DFT results

According to B3LYP-D4/C-PCM with 12 explicit outer waters, aqueous-phase [Fe(C<sub>10</sub>H<sub>12</sub>N<sub>2</sub>O<sub>8</sub>)(H<sub>2</sub>O)]− (pentagonal bipyramidal, sextet, ligand bound by 2 amine N and 4 carboxyl O; ligand, in any protonation state: ethylenediaminetetraacetate) (remark: a ligand is largely a radical, so the oxidation state is only formal) has a Fe–O(ligand carboxyl) bond distance (mean) of 2.053 Å, an average bond distance between Fe and the amine N of the ligand of 2.369 Å, a mean iron–oxygen distance for inner-sphere water ligands of 2.097 Å, a number of solute–outer water hydrogen bonds with the solute as donor of 2 and a number of hydrogen bonds donated to the solute by outer-shell water molecules of 7.

At the B3LYP-D4/C-PCM with 12 explicit outer waters level, aqueous [Fe(C4H5O4)(OH)(H2O)4]⁺ (octahedral, sextet, ligand bound by 1 carboxyl O, protonated at carboxyl O; ligand, in any protonation state: succinate) shows a Fe–O(ligand carboxyl) bond distance (mean) of 2.019 Å, an average Fe–OH bond length of 1.892 Å, a mean iron–oxygen distance for inner-sphere water ligands of 2.101 Å, a number of solute–outer water hydrogen bonds with the solute as donor of 8 and a number of hydrogen bonds donated to the solute by outer-shell water molecules of 5.